Calculated properties

Task: estimate the r2SCAN meta-GGA result for Cd2Cu (Fddd, No. 70).
Answer: bulk modulus 79 GPa

Q: What does r2SCAN meta-GGA give for Fe5Ga3Ge2 (P4/mmm, No. 123) (NSP calculation)?
A: The formation energy is 0.23 eV per atom.

Task: estimate the r2SCAN+rVV10 result for the (111) surface of HfOS (P213).
Answer: surface energy 1.12 J/m²

Task: estimate the r2SCAN+rVV10 result for SeSi (Pnma, No. 62).
Answer: volume 24.5 Å³ per atom

Q: What does r2SCAN meta-GGA give for CrO4U (Pbcn, No. 60)?
A: The largest atomic moment is 2.34 μB, the magnetisation is 0.64 T and the lead of parallel spins over the best other order is 5 meV per magnetic atom.

Task: estimate the r2SCAN meta-GGA result for Li2PdO3 (C2/m).
Answer: density 5.18 g/cm³, energy above competing phases -82 meV/atom and cohesive energy 4.07 eV/atom

Q: What does r2SCAN's bands fitted to HSE06's (with spin-orbit coupling) give for O4VY (I41/amd, No. 141)?
A: The band gap of the bands used, in HSE06 with spin-orbit coupling is 4.59 eV.

Task: estimate the r2SCAN+rVV10 result for O6P4 (P21/m, No. 11).
Answer: magnetic moment 0.00 μB per atom